HSE06 run on NaY(SeO3)2 (Pna21, orthorhombic) finished: calculated band gap = 5.69 eV